First-principles data

With r2SCAN+rVV10, we obtain for the RuO2/AlN/RuO2 stack in short circuit ((0001)-oriented wurtzite film, O-terminated (101) electrodes) (8 cation planes thick, rutile RuO2 strained to fit the film, single domain, polarized from bottom to top, with one N moved from the film's outermost layer into the electrode at the top interface, one per 50 Å², neutral cell, planes counted from the interface that the polarization points away from) (remark: not checked against measurements; an electrode reconstructed) a DOS(E_F) of cation plane 1 of 0.0087 per eV per cation, a DOS(E_F) of cation plane 2 of 0.00076 per eV per cation, a DOS(E_F) of cation plane 3 of 8.7e-05 per eV per cation, a DOS(E_F) of cation plane 4 of 1.9e-05 per eV per cation, a DOS(E_F) of cation plane 5 of 5.2e-05 per eV per cation and a DOS(E_F) of cation plane 6 of 0.00052 per eV per cation.
With r2SCAN+rVV10, we obtain for the short-circuited W(110)/Pca2_1-HfO2(001)/W(110) heterostructure (8 cation planes thick, bcc W strained to fit the film, abrupt single-domain model, polarization counted from cubic fluorite, with 1/2 H added for each outermost cation at its top interface, polarized away from the top interface, planes counted from the interface that the polarization points away from) (remark: not checked against measurements) a DOS(E_F) of cation plane 1 of 0.091 per eV per cation, a DOS(E_F) of cation plane 2 of 0.0054 per eV per cation, a DOS(E_F) of cation plane 3 of 0.00019 per eV per cation, a DOS(E_F) of cation plane 4 of 1.7e-05 per eV per cation, a DOS(E_F) of cation plane 5 of 5e-05 per eV per cation and a DOS(E_F) of cation plane 6 of 0.00066 per eV per cation.